DFT results

Crystal  Symmetry  Method  Remark  Result
Co4CuIn3  P3m1  SOGGA11  -  formation energy from the elements 0.31 eV per atom
In2Pb7  P-31m  PBEsol+D3(BJ)  doubtful  density of states N(E) averaged over approximately E_F ± 0.2 eV 0.436 states/eV per atom